DFT results

[HSE06 (relaxed in HSE06)] O-vacancy defect in an a-In-Ga-O film composition of In:Ga = 1:1 (atomic), sample size 30 (sites that can act as electron traps), Fermi level at E_C (remark: a learned potential made the glass; not checked against measurements): proportion of sites with a stable charge of +2 = 77 %, proportion of sites with a stable charge of 0 = 23 %
[ωB97M-V/SMD//B3LYP-D4] wet-etch step in which aqueous HF2⁻ breaks the In-P bond of the InP cluster model In(OH)2(H2O)-PH2, with 3 extra explicit water molecules and 1 M etchant, route where the new group first attaches to the metal (remark: this method missed its lab check; includes the metal's uptake of water; the metal may hold too few waters): electronic energy of the reactant complex relative to the isolated reactants = -104.1 kJ/mol, relative electronic energy of TS1 (In–F bond forming, separated reactants = 0) = -74.0 kJ/mol, electronic energy of INT1 (scissile bond intact, new group other than water bound to the metal) relative to the isolated reactants = -114.3 kJ/mol, electronic energy of the hydrogen-transfer transition state (TS2) referenced to the infinitely separated reactants = -21.1 kJ/mol, electronic energy of the second reaction intermediate referenced to the free reactants (before bond cleavage, metal bearing a new non-water ligand) = -65.6 kJ/mol, E_elec(TS3, In–P cleavage) − ΣE_elec(isolated reactants) = -58.7 kJ/mol